{"formula": "Si3≡Si• dangling bond near the HfSiO₄/Si(001) interface", "case": "0.5 Å into the Si from interface 2, the lower (001) face of Si against HfSiO4, total charge 0, reaction: Si• + H2O → Si-OH + H", "xc": "RPBE", "remark": "one path at one site in one model; the released atom ends up bonded, not free; an end point may not be fully relaxed; more than one step, with one saddle converged; not checked against measurements", "transition-state energy relative to the isolated neutral dangling bond and gas-phase H₂O [eV]": 1.22}
{"formula": "clean C54-TiSi₂(001)", "case": "C atom (in C3H8N; bonded to 2 H, N and C) of reacted Ti(NEtMe)4 (split into C9H24N3Ti (on Si and Ti) and C3H8N (on Ti)), coverage 0.64 per nm²", "xc": "RPBE ΔSCF on r2SCAN+rVV10 geometries", "remark": "its lab check passed, but had no case like this; the thin slab distorts; the surface is metastable, as it has a lower form; other products may be lower", "C 1s BE (vs. E_F, one-point calibration to experiment) [eV]": 285.47}
{"formula": "Mo(110) (clean)", "case": "band of the symmetric C-H stretch of CH3 bonded to Al (one mode per cell) at the reacting site after the step AlMe3 → AlMe2* + Me*, 1.1 nm² cell", "xc": "PBEsol", "remark": "such values missed their lab check in r2SCAN+rVV10; the product may have lower forms", "harmonic frequency ω [1/cm]": 2937}
{"formula": "TaB₂", "sg": "P6/mmm, no. 191", "case": "fluorine interstitial defect (Fᵢ), most stable site, F next to 1 B", "xc": "r2SCAN", "remark": "the real crystal is probably full of vacancies, unlike this ideal one", "closest F-B contact [angstrom]": 1.58, "shortest distance from F to any B site of the undistorted host lattice [angstrom]": 1.19}
{"formula": "an α-In2Se3-type monolayer of Al2Te3", "case": "relaxed from a polar start, fourfold metal below and sixfold above", "xc": "r2SCAN+rVV10", "a-axis lattice constant [angstrom]": 4.086}
{"formula": "NiSi", "sg": "Pnma, no. 62", "case": "iridium diffusion by exchange with a vacancy, on Ni's site, paired with a vacancy of Ni, axes b < a < c, rich limits set by the pure elements or spontaneous vacancies, ignoring other compounds", "xc": "RPBE on r2SCAN geometries", "remark": "the same calculation in r2SCAN missed its lab check; diffusion in real samples may be far faster", "Q with thermal equilibrium vacancies (Ni-rich limit) [eV]": 4.51, "Q with thermal equilibrium vacancies (Si-rich limit) [eV]": 3.59}
{"formula": "one extra Ni atom in carbon-doped silicon oxide (SiCOH) with a 1:3 methyl-to-Si ratio", "case": "Fermi level at mid-gap", "xc": "r2SCAN", "remark": "not checked against measurements; the glass is a bond-switching model; a higher charge may be more stable", "most stable charge state [e]": 1}
{"formula": "baddeleyite-type HfO₂", "case": "silicon-indium pair (SiHf–InHf), charge -1, atom: In with 7 O at 2.08 to 2.39 Å, part of the defect", "xc": "r2SCAN", "net Bader charge on In in the ground state [e]": 2.00}
{"formula": "3C-SiC", "case": "boron-boron pair (BSi–BSi), 3C polytype, charge -1, spin 1/2, about Cs symmetry, nucleus: B with 4 C at 1.67 to 1.79 Å, part of the defect, 1.67 Å from the atom with the most spin", "xc": "DD-PBE0 on HSE06 geometries", "isotropic ¹¹B hyperfine coupling constant [MHz]": -17.8, "¹¹B anisotropic hyperfine constant b (A∥ = a + 2b) [MHz]": 1.42, "nuclear quadrupole coupling constant of ¹¹B [MHz]": -0.56, "spin density integrated over the atom's Voronoi cell [electrons]": -0.004}
{"formula": "the aqueous cleavage of the Si-N bond of Si(NHSiH3)(OH)2-NHSiH3 (a cluster model of silicon nitride) by water (helped by NH3)", "case": "3 further explicit waters, etchant at 1 mol/L, associative path", "xc": "ωB97M-V/SMD//B3LYP-D4", "remark": "this method missed its lab check; the change with temperature is unreliable; ωB97M-V's Si-N barriers are far below those from measured etch rates", "Gibbs energy of activation at 80 °C taken as the largest increase from the reactants or any preceding minimum [kJ/mol]": 81.9, "log10 of the reaction rate per bond in 1/s from the Eyring equation at 80 °C with 1 M etchant": 0.7}
{"formula": "GaN(10-10), with one OH on each top Ga and one H on each top N, after adsorbing 6.1 HF per nm²", "case": "0.99 nm² cell", "xc": "r2SCAN+rVV10", "remark": "a rebuilt layer, which a real surface needn't reach", "vacuum potential energy step change from the unmodified surface, relative to the deep-slab potential [eV]": -0.55}
{"formula": "quartz (SiO₂)", "sg": "P3₂21, no. 154", "case": "vacancy-sulfur pair (VO–SO), in its lowest form at each charge", "xc": "r2SCAN", "remark": "not checked against measurements", "minimum principal component of the elastic dipole tensor for q = 0 (positive = expansive) [eV]": -6.7, "median of the three elastic dipole tensor eigenvalues for the defect with charge 0 (positive when the crystal tends to expand) [eV]": 3.4, "P_1 in the 0 charge state (elastic dipole principal values ordered P_1 ≥ P_2 ≥ P_3, positive for dilatation of the crystal) [eV]": 11.0}
{"formula": "wurtzite AlN", "sg": "P63mc", "case": "Ti on Al's site next to interstitial H, net spin 1 μB at charge +1 and 0 μB at charge 0, in a metastable form at charge 0", "xc": "HSE06", "remark": "one charge is never the lowest (negative U); a lower electronic state was found", "mass-weighted lattice relaxation ΔQ between the +1 and 0 charge states [amu^½ Å]": 2.01, "maximum atomic displacement between charge states +1 and 0 [angstrom]": 0.21}
{"formula": "low-density non-crystalline InGaZnO₄ (mass density 5.24 g/cm³)", "case": "O atom (bonded to 1 In, 1 Ga and 1 Zn; 3.42 Å from the defect) at an O vacancy with one H 2.6 Å away (charge -1; as H on metal; the missing O was bonded to 2 In and 2 Zn; the metals nearest to the vacant site are In at 1.6 Å, In at 2.0 Å, Zn at 2.2 Å, Zn at 2.3 Å and Ga at 3.4 Å)", "xc": "r2SCAN", "remark": "not checked against measurements; a learned potential made the glass; metals trap two of the electrons, and in HSE06 such forms are almost never as stable as charge +1; without the cell's charged background, about 0.2 eV higher per unit of positive charge; with the core hole its sign may differ", "initial-state chemical shift of the O 1s binding energy from its mean in the defect-free film [eV]": -0.69, "O 1s binding energy shift without final-state effects, relative to the same atom in the absence of the defect [eV]": -0.28}
{"formula": "interstitial O near the interface of Si4O5N2 on Si(001)", "case": "0.5 Å into the amorphous Si4O5N2 from interface 1, bonded to 2 Si at charge 0, Fermi level at the VBM of Si, against O2 molecules", "xc": "r2SCAN", "remark": "one site in one model; the defect moves or rebonds away from this site; not checked against measurements", "defect formation energy in charge state 0 [eV]": -4.74}
{"formula": "amorphous Ga₂O₃", "case": "O atom (neighbours Ga at 1.87 Å (which has 4 O), Ga at 1.88 Å (4 O), Ga at 1.91 Å (4 O); 2.2 Å from the defect) at an O vacancy holding one H (charge +1; as H on metal; the missing O was bonded to 3 Ga; nearest metals Ga at 2.0 Å, Ga at 2.0 Å, Ga at 2.2 Å, Ga at 3.1 Å and Ga at 3.3 Å)", "xc": "r2SCAN", "remark": "such values missed their lab check; a learned potential made the glass", "¹⁷O quadrupole coupling constant (C_Q) [MHz]": 7.09, "EFG asymmetry parameter η": 0.24}
{"formula": "orthorhombic Hf0.5Zr0.5O2 between TiN(111) electrodes with 5.6 more O per nm²", "case": "O atom (bonded to 2 Hf at 2.11 to 2.33 Å, 1 Zr at 2.21 Å and 1 La at 2.36 Å; bonded to the added La; 4.1 Å into the orthorhombic Hf0.5Zr0.5O2 from the electrode's outer plane that the polarization points away from) at La on Zr's site (2.9 Å into the orthorhombic Hf0.5Zr0.5O2 from the electrode's outer plane that the polarization points away from) in a stack", "xc": "r2SCAN ΔSCF", "remark": "atoms' shifts narrowly missed their lab check; one small model of the interface; the oxide has a head-to-head domain wall; the oxide's binding energies are probably too high", "Fermi-level-referenced O 1s binding energy (calibrated with one measured line) [eV]": 531.33}
{"formula": "indium gallium oxide (amorphous, 2 In per 1 Ga)", "case": "O atom (bonded to 3 Ga at 1.81 to 2.00 Å), defect-free, quenched sample 6", "xc": "HSE06 on r2SCAN geometries", "remark": "such values missed their lab check; a learned potential made the glass", "¹⁷O quadrupole coupling constant (C_Q) [MHz]": 5.53}
{"formula": "gaseous Cr(CO)4(NH3)", "case": "name: amminetetracarbonylchromium", "xc": "ωB97M-V//ωB97X-D3(BJ)", "Cr(3d) character of the hole left by vertical ionisation [%]": 68, "O(2p) character of the hole left by vertical ionisation [%]": 16, "C(2p) character of the hole left by vertical ionisation [%]": 12, "RMS radius of the orbital vacated by vertical ionization [angstrom]": 1.6}
{"formula": "amorphous InGaZnO_x (In/Ga/Zn molar ratio 2/1/2)", "case": "O atom (bonded to 4 In; 3.98 Å from the defect) at interstitial H (charge -1; as a hydroxyl; nearest metals In at 2.6 Å, In at 2.7 Å, Ga at 2.7 Å, In at 2.8 Å and In at 3.0 Å)", "xc": "r2SCAN", "remark": "such values missed their lab check; a learned potential made the glass; it may ionize in a larger cell; metals trap two of the electrons, and in HSE06 such forms are almost never as stable as charge +1; includes a lasting rearrangement of the glass", "¹⁷O quadrupole coupling constant (C_Q) [MHz]": -2.40, "EFG asymmetry parameter η": 0.71}
{"formula": "a regular Si-Si bond with added O near the interface of SiO2 on Si0.5Ge0.5(001) strained to Si", "case": "1.6 Å into the Si0.5Ge0.5 from interface 1", "xc": "HSE06", "remark": "one site in one model; shallow levels aren't counted", "equilibrium defect charge state across the full band gap of Si₀.₅Ge₀.₅ [e]": 0.00}
{"formula": "bare α-Al2O3(1-102)", "case": "ordered monolayer of the sulfonic acid C6H6O3S (R-SO3H → RSO3* + H*, R = phenyl, H* on a surface anion), 4.11 molecules per nm², 2 per cell", "xc": "BEEF-vdW on rev-vdW-DF2 geometries", "remark": "not checked against measurements", "reaction energy per molecule relative to the uncoated surface and gas-phase molecules (negative = favorable) [eV]": -3.10}
{"formula": "the aqueous cleavage of the Sn-O bond of SnF3-OSi(OH)3 (a cluster model of a silicate of Sn) by H2O2 (keeping its O-O bond)", "case": "3 further explicit waters, etchant at 1 mol/L, a path on which the metal first binds the new group", "xc": "ωB97M-V/C-PCM//B3LYP-D4", "remark": "this method missed its lab check; the change with temperature is unreliable; the metal has fewer neighbors than in many solids, so may react far more easily than its film; the metal may hold too few waters; ωB97M-V's barriers on metals are below measured ones; forms with a further bridge, which can be much lower, were left out", "log10 of the reaction rate per bond in 1/s from the Eyring equation at 80 °C with 1 M etchant": 4.5}
{"formula": "zircon (ZrSiO₄)", "case": "aluminum-aluminum pair (AlSi–AlSi), charge -1, spin 1/2, about Cs symmetry, nucleus: Al with 4 O at 1.70 to 1.81 Å, part of the defect, 1.81 Å from the atom with the most spin", "xc": "HSE06", "remark": "this charge is never the stable one", "spin density integrated over the atom's Voronoi cell [electrons]": -0.005, "spin-up minus spin-down s occupation in the atom's PAW sphere [electrons]": -0.003, "p-projected spin magnetization within the atom's PAW sphere [electrons]": -0.006}
{"formula": "cubic GaP", "case": "hydrogen-sulfur pair (Hᵢ–S_P), charge 0, atom: Ga with 1 H at 1.62 Å and 3 P at 2.33 Å, 1.6 Å from the defect", "xc": "r2SCAN", "net Bader charge on Ga in the ground state [e]": 0.84, "defect-induced change in the Bader charge on gallium [e]": 0.04}
{"formula": "subsurface interstitial H under the Al-terminated NiAl(100) surface", "case": "the most weakly bound atom of an adsorbed layer of 10.6 H atoms/nm² (7 per cell), with the others left on the surface, most stable site 2.15 to 4.3 Å deep", "xc": "rev-vdW-DF2", "max. host atom displacement (combined effect of all H in the cell) [angstrom]": 0.20, "host-lattice strain energy per cell due to all H atoms [eV]": 0.44}
{"formula": "single Re adatom on a free monolayer of MoS2, with one top S in 16 missing", "case": "unreacted with the surface", "xc": "r2SCAN+rVV10", "remark": "this method missed its lab check", "energy released on adsorbing a free atom from vacuum (positive if exothermic) [eV]": 4.72}
{"formula": "reaction HCOOH* → CHOH* + O* on Ru(0001) precovered with 1.3 COD per nm²", "case": "1.59 nm² cell, cod: 1,5-cyclooctadiene", "xc": "optB88-vdW//rev-vdW-DF2", "remark": "not checked against measurements; an adsorbed state may be short-lived", "reaction energy at infinite separation of the adsorbed species [eV]": -0.48}
{"formula": "In on Al's site near the interface of amorphous Al2O3 on amorphous InGaZn4O7", "case": "0.3 Å into the amorphous Al2O3 from interface 2, at a site bonded to 4 O", "xc": "HSE06", "remark": "one site in one model; shallow levels aren't counted", "stable charge state across the a-InGaZn₄O₇ band gap [e]": 0.00}
{"formula": "wurtzite ZnO", "sg": "P63mc", "case": "In on Zn's site next to N on O's site, charge +1, spin 1/2, about C1 symmetry, nucleus: Zn with 3 O at 1.95 to 1.99 Å and 1 N at 1.99 Å, 1.99 Å from the atom with the most spin", "xc": "DD-PBE0 on HSE06 geometries", "remark": "the isotropic part lacks core polarization", "⁶⁷Zn isotropic hyperfine interaction A_iso [MHz]": -14.1, "⁶⁷Zn anisotropic hyperfine constant b (A∥ = a + 2b) [MHz]": 3.77}
{"formula": "cubic In₂O₃", "case": "silver-for-indium substitution (AgIn), on the In site with 6 O neighbours at a mean 2.19 Å, net spin 1 μB at charge +1 and 0 μB at charge 0, in a metastable form at charge +1", "xc": "r2SCAN + one-dimensional multiphonon theory with HSE06 coupling", "remark": "other routes probably dominate; depends on where the coupling is taken; such values missed their lab check badly, and real capture can be far faster", "direct multiphonon-emission cross section for conduction-band electron capture at room temperature, q = +1 [cm²]": 4.8e-18}
{"formula": "NF3 adsorbed on a free monolayer of WSe2", "case": "coverage 0.66 per nm², intact", "xc": "RPBE-D3//r2SCAN+rVV10", "remark": "not checked against measurements", "electronic adsorption energy ΔE_ads, exothermic negative [eV]": -0.12}